Calculated properties

Task: estimate the r2SCAN result for the Au_Cd defect in a sheet of CdBr₂ (1 out of 12).
Answer: unit-cell parameter a 4.034 Å, geometric thickness (center to center of the outermost atoms) 3.708 Å, mean dopant-site bond length (CN = 6) 2.803 Å and relative change in area per atom 0.123 %

Q: What does PBEsol give for the (001) surface of Pd3B in Pnma (9.7 Å film)?
A: The vacuum work function is 5.06 eV.

Task: estimate the PBE result for a sheet of HfSn3Se2S6.
Answer: E_vac − E_CBM 5.86 eV

Task: estimate the PET-OMat-S (machine-learned potential) result for TiRuNiAl in P4mm (remark: without LO-TO splitting).
Answer: top zone-centre optical mode 390 cm-1

Task: estimate the LDA result for Ba₂BiPbO₆ in C2/m.
Answer: electronic density of states near the Fermi level (within about 0.4 eV) 0.098 states/eV per atom and energy of mixing ΔE_mix (reference states: BaBiO₃ and BaPbO₃, both in space group C2/m) -6.925 meV atom⁻¹

Q: What does PET-OMat-S+D3(BJ) (machine-learned potential) give for the Cl_S defect (site 2 of 3) in Hf₄S₇Se in P3m1 (1 out of 21)?
A: The substitution energy E_sub is -0.54 eV.

Task: estimate the PBEsol result for Fe substituting for Mo (site 1 of 2) in MoSiC2 in P3m1 (1 in 8).
Answer: unit-cell parameter a 3.081 Å, c-axis lattice parameter 10.89 Å, mean dopant-site bond length (CN = 4) 1.890 Å and relative change in volume per atom -1.597 %

Task: estimate the LDA result for ZrTiO₄(001) surface in P2/c (d_slab = 5.2 Å).
Answer: surface energy γ 1.29 J m⁻²

Q: What does PBE give for the (100) surface of CsCNS in Pnma (11.9 Å film)?
A: The surface energy γ is 0.11 J m⁻².

Task: estimate the PBE result for ilmenite-type MnNiO₃(0001) surface in R3̄ (d_slab = 18.2 Å) (remark: not the ground state; doubtful).
Answer: surface energy γ 0.26 J m⁻²

Task: estimate the PBE result for YScN₂ in P4/mmm (remark: without LO-TO splitting).
Answer: top zone-centre optical mode 512 cm-1

Task: estimate the r2SCAN+D3(BJ) result for a sheet of ZrPtS2Se2 in Pm (2 layers) (remark: doubtful).
Answer: E_vac − E_CBM 4.86 eV